Simulation summary

ωB97M-V//ωB97X-D3(BJ) gives gaseous Si2H3⁺ (cation of: disilenyl radical) a ground-state spin multiplicity of 1.
r2SCAN meta-GGA predicts that an O atom (bonded to 2 In and 1 Zn; 3.81 Å from the defect) at an O vacancy (charge 0; the missing O was bonded to 2 In, 1 Ga and 1 Zn; nearest metals Ga at 2.0 Å, Zn at 2.5 Å, In at 2.6 Å, In at 2.9 Å and Zn at 3.3 Å) in underdense amorphous InGaZnO₄ of density 4.75 g/cm³ (remark: not checked against measurements; a learned potential made the glass; with the core hole its sign may differ) has an initial-state O 1s binding-energy shift (relative to its element's mean in the defect-free film) of 0.00 eV and an initial-state O 1s binding-energy shift (relative to the same atom without the defect) of 0.14 eV.
ωB97M-V/SMD//B3LYP-D4 with no outer waters predicts that aqueous [AuCl(OH)]⁻ (linear, singlet) has an intrinsic atomic orbital charge on Au of 0.40 e, an intrinsic atomic orbital charge on the Cl ligand of -0.69 e, an intrinsic atomic orbital charge on the hydroxide ligand of -0.71 e and an intrinsic atomic orbital charge on the most positive H of 0.377 e.
G0W0@r2SCAN + r2SCAN relaxation energies gives a Ru interstitial (Ruᵢ) in ZnSe (remark: a lower state may be missing; less sure for a partly filled d or f shell; the host's gap may be too narrow; not converged with the cell's size; not checked against measurements) a transition level above valence band (+2/+1) of 1.18 eV.
r2SCAN meta-GGA gives an In interstitial (Inᵢ) in alpha-Al₂O₃ (R-3c) (at the energy minimum of the migration path) (remark: a rival form or path lies close; not checked against measurements) a lowest principal value of the elastic dipole (positive if it expands the crystal) (charge +1, Fermi level at the valence band top) of 37.5 eV, a middle principal value of the elastic dipole (positive if it expands the crystal) (charge +1, Fermi level at the valence band top) of 42.1 eV and a highest principal value of the elastic dipole (positive if it expands the crystal) (charge +1, Fermi level at the valence band top) of 56.4 eV.
LAK on r2SCAN geometries predicts that an O atom (bonded to 3 In; 3.48 Å from the defect) at interstitial H (charge -1; as a hydroxyl; nearest metals In at 2.7 Å, In at 2.7 Å, In at 2.8 Å, In at 3.0 Å and In at 3.1 Å) in glassy In₂O₃ (remark: such values missed their lab check; a learned potential made the glass; it may ionize in a larger cell; metals trap two of the electrons, and in HSE06 such forms are almost never as stable as charge +1) has a quadrupole coupling C_Q of ¹⁷O of 4.25 MHz.
r2SCAN meta-GGA gives interstitial Rh in amorphous Ni₅₀Ta₅₀ (geometry-optimized from the largest cavities, site average) (remark: not checked against measurements; a learned potential made the glass) a solution energy (against bulk Rh) of -0.55 eV.
r2SCAN+rVV10 on rescaled rev-vdW-DF2 geometries predicts that I substituting for one Al atom at a depth of 2.7 Å in Al-terminated γ-TiAl(110) (Miller indices refer to the four-atom cell) (remark: the same calculation in rev-vdW-DF2 missed its lab check on pure metals; the slab may have a lower magnetic state) has a substitution energy (I taken from gaseous HI minus ½ H2, Al returned to solid Al) of 2.54 eV and a segregation energy (from the like site 5.5 Å deep, negative if this site is favored) of 0.07 eV.
r2SCAN+rVV10 gives a surface Si atom (bonded to H and 3 Si; 0.3 Å below the adsorbate-free surface's top heavy atom) beside reacted CF3COOH (split into C2F3O2 (on Si) and H (on Si)) on bare Si(100) in the p(2×2) buckled-dimer reconstruction (at a coverage of 0.85/nm²) (remark: other products may be lower) a bond length Si-H of 1.49 Å, a shortest bond length Si-Si of 2.33 Å and a longest bond length Si-Si of 2.38 Å.
PBE0-D3(BJ)//ωB97X-D3(BJ) gives the gas-phase DEA channel Ir(SiH₃)(CO)₃ + e⁻ → Ir(CO)₃⁻ + SiH₃ (remark: not checked against measurements) a thermochemical threshold energy at 0 K of 0.49 eV.
DLPNO-CCSD(T)/CBS//B3LYP-D4 plus ωB97M-V/SMD solvation predicts that the reaction of the OH⁻ anion with Si(OSiH₃)(OH)₂–OSiH₃ (model compound for SiO₂) that cleaves the Si–O linkage in water (microsolvated by 3 extra waters, 1 mol/L etchant, associative route) (remark: this method missed its lab check) has a Gibbs energy of the reactant complex relative to the separated reactants (25 °C) of -12.3 kJ/mol, a Gibbs energy of the first transition state relative to the separated reactants (Si-O forms and H transfer, 25 °C) of 46.1 kJ/mol, a Gibbs energy of the intermediate relative to the separated reactants (adduct, 25 °C) of 2.6 kJ/mol, a Gibbs energy of the second transition state relative to the separated reactants (Si-O breaks, 25 °C) of 29.8 kJ/mol and a Gibbs energy of the product complex relative to the separated reactants (25 °C) of -12.5 kJ/mol.
HSE06-D3//r2SCAN+rVV10 predicts that acetic acid adsorbed on bare monoclinic HfO2(001) (coverage 0.95 per nm², reacted: split into C2H3O (on Hf and O) and OH (on Hf), 1 C-O bond opened) (remark: the surface is metastable, as it has a lower form; other products may be lower) has a reactive adsorption energy from the gas (negative if exothermic) of -3.64 eV.
B3LYP-D4/C-PCM gives aqueous Si(NH2)3-OSiH3 (before any attack on the bond shown by the dash) a Si-O distance (bond to the leaving group) of 1.659 Å.
HSE06 on r2SCAN geometries gives an H atom (neighbours Ga at 1.59 Å (which has 3 O), Ga at 2.02 Å (4 O); nearest O at 2.73 and 2.74 Å) at an O vacancy holding two H (charge +1; as one H on metal and a hydroxyl; the missing O was bonded to 3 Ga; nearest metals Ga at 1.9 Å, Ga at 1.9 Å, Ga at 2.5 Å, Ga at 3.3 Å and Ga at 3.5 Å) in glassy Ga₂O₃ (remark: not checked against measurements; a learned potential made the glass; this form is never the stable one in HSE06) an isotropic ¹H hyperfine coupling of 2.1 MHz, a principal ¹H hyperfine value (smallest in size) of -2.1 MHz, a principal ¹H hyperfine value (middle in size) of -2.4 MHz and a principal ¹H hyperfine value (largest in size) of 10.7 MHz.
rev-vdW-DF2 predicts that CH on Se's site in free-standing monolayer 2H-MoSe2 (remark: a carrier spreads over the cell; not checked against measurements) has a formation energy when neutral (from graphite, H2 gas and solid Se) of 2.27 eV.
LAK + defect scattering theory predicts that substitutional Cl (Cl_Ti) in the off-centre configuration in Al₃Ti (I4/mmm) (Al3Ti-type structure) (remark: not checked against measurements) has a residual resistivity in the dilute limit (averaged over directions) of 42.4 μΩ cm per at.%.
PBEsol ΔSCF on r2SCAN+rVV10 geometries gives a C atom (bonded to H and 2 O) of intact adsorbed HCOOH on bare (0001)-oriented ruthenium surface (at a coverage of 0.99/nm²) (remark: not checked against measurements; at best metastable, as a reacted form is lower) a core-level C 1s binding-energy shift (relative to C bonded to H and 2 O in gaseous HCOOH, after adding the adsorbate-free surface's work function) of -3.13 eV.
LAK on r2SCAN geometries gives an O atom (bonded to 2 In, 1 Ga and 1 Zn at 1.90 to 2.41 Å) in a-InGaZnO (In:Ga:Zn = 3:1:2) (quenched sample no. 1, free of defects) (remark: such values missed their lab check; a learned potential made the glass) a quadrupole coupling C_Q of ¹⁷O of 3.34 MHz.
r2SCAN with HSE06 band edges + a polaron self-interaction correction gives a Zn substitutional on Ge (Zn_Ge) in rutile GeO₂ (P4₂/mnm) (dopant-favourable growth limit, (Δμ_Zn, Δμ_Ge) = (-2.32, -3.25) eV with respect to the elements) (remark: not checked against measurements) a formation energy with Fermi level at valence band top (charge -1) of 4.47 eV.
r2SCAN+rVV10 predicts that an isolated slab with 6 metal-atom layers built from bulk P42/nmc Hf₀.₅Zr₀.₅O₂ in the (001) orientation (indices based on a 3.6 × 3.6 × 5.2 Å unit cell, layered Hf/Zr ordering, 2 adsorbed HF per face, 26 Å² surface cell) (remark: not checked against measurements; it may have no barrier to the lower form; only metastable) has a change from the bulk in the spacing between cation layers 1 and 2 (counted from the surface, mean of both faces) of 7.3 %, a change from the bulk in the spacing between cation layers 2 and 3 (counted from the surface, mean of both faces) of -1.1 % and a change from the bulk in the spacing between cation layers 3 and 4 (counted from the surface, mean of both faces) of -0.8 %.
detailed balance with unit sticking on RPBE//rev-vdW-DF2 gives adsorbed SiCl₂ on Rh(111) (remark: the same calculation in rev-vdW-DF2 missed its lab check on binding energies) a log10 of the desorption rate constant in s⁻¹ (200 °C) of -9.1, a log10 of the desorption rate constant in s⁻¹ (300 °C) of -4.6 and a log10 of the desorption rate constant in s⁻¹ (400 °C) of -1.5.
RPBE//rev-vdW-DF2 predicts that CH₃CH(CH₃)NCH₂(a) → CH₃CH(CH₃)NCH(a) + H(a) on CoAl(110)-Al/Co (remark: not checked against measurements) has a reaction energy (each species adsorbed separately) of -0.55 eV.
HISS predicts that an N dangling bond (backed by two Si) with added H near the interface of SiO2 on Si3N4 (3.7 Å into the a-Si₃N₄ from interface 2) (remark: one site in one model; a lower structure may be missing; not checked against measurements) has a passivation reaction energy (negative if exothermic) exchanging atoms with H2 molecules (Fermi level at mid-gap of amorphous Si3N4) of -1.88 eV.
transition-state theory on r2SCAN+rVV10 predicts that the reaction MoOF4 → MoOF3* + F* at a full inhibitor layer of acetylacetone (enol) (bound by Hacac → C5H7O2* + ½ H2; 3.4 per nm²) on clean TiN(100) surface (at a gas pressure of 10 Pa, in a 1.78 nm² simulation cell) (remark: not checked against measurements; each molecule is taken to wait as the bound ion; its electronic state is in doubt; the adsorbed precursor is ionized, so this holds only at about one per cell; with estimated vibrations) has a Arrhenius activation energy of the reaction from the adsorbed state (400 °C) of 1.43 eV, a log10 of the prefactor of the reaction from the adsorbed state in s⁻¹ (400 °C) of 10.8, a log10 of the rate constant of the reaction from the adsorbed state in s⁻¹ (400 °C) of 0.1 and a log10 of the forward rate per site in s⁻¹, ignoring the reverse reaction (400 °C) of 0.1.
DFT (PBEsol) predicts that ZrO₂ (polar orthorhombic Pca2₁) doped with Ba on 6.25% of the cation sublattice and charge-balanced by vacancies on 3.12% of O sites (Zr₃₀Ba₂O₆₂ SQS (one configuration), (111) film, in-plane strain 0% biaxial, single domain, long axis labelled 1, polarization axis labelled 3 with its sense taken from the fluorite parent) (remark: not checked against measurements) has a piezoelectric constant d33,f of a clamped film (along its normal) of -5.37 pm/V.
HSE06 hybrid DFT predicts that a Fe substitutional on B (Fe_B) in BN (F-43m) (net charge +1 e) (remark: from a small supercell, whose images affect the defect strongly) has a distance from Fe to N (the 4 nearest N) of 1.73 Å and a stretching force constant between Fe and N (the 4 nearest N) of 25.7 eV/Å².
rev-vdW-DF2 predicts that AlCp adsorbed on Al-terminated RuAl(100) (remark: this method missed its lab check) has a formation energy (against AlCp(g)) of -0.88 eV and a formation energy (against Al(s), CH4(g) and H2(g)) of 5.84 eV.
HSE06 hybrid DFT gives Pca2₁ Hf₀.₅Zr₀.₅O₂ with 18.8% Sn on the cation sites (σ = 0, single SQS configuration, Hf₁₃Zr₁₃Sn₆O₆₄) (remark: not checked against measurements; uncertain, as one strain is very soft) a Hill bulk modulus of 97 GPa and a Hill shear modulus of 81 GPa.
ωB97M-V//ωB97X-D3(BJ) gives the gas-phase reaction HfI4 + SiH3OH → Hf(OSiH3)I3 + HI (second reactant: a molecular model of a lone silanol, in its smallest model; surface modeled: silica) a Eckart tunneling factor at the highest transition state (100 °C) of 1, a Eckart tunneling factor at the highest transition state (200 °C) of 1, a Eckart tunneling factor at the highest transition state (300 °C) of 1 and a Eckart tunneling factor at the highest transition state (400 °C) of 1.
r2SCAN+rVV10 predicts that MeOH adsorbed on β-Si3N4(0001) with 6.0 NH2 and 6.0 NH per nm² (molecularly adsorbed at 0.67 per nm²) (remark: not checked against measurements) has an adsorption energy (negative if bound) of -0.53 eV.
a collision-limit estimate on ωB97M-V//PBE0-D3(BJ) gives the gas-phase reaction V(NtBu)Et3 → V(NtBu)Et2 + Et (remark: not checked against measurements) a log10 of an upper bound on the high-pressure rate constant in s⁻¹ (200 °C) of -3.2, a log10 of an upper bound on the high-pressure rate constant in s⁻¹ (300 °C) of 0.8 and a log10 of an upper bound on the high-pressure rate constant in s⁻¹ (400 °C) of 3.5.
binary-encounter-Bethe (BEB) theory on Hartree-Fock orbitals with an ωB97M-V threshold predicts that gaseous Ga(CF3) (name: (trifluoromethyl)gallium) (remark: not checked against measurements) has a peak total electron-impact ionization cross section of 7.34 Å² and an electron energy at the peak of the ionization cross section of 104 eV.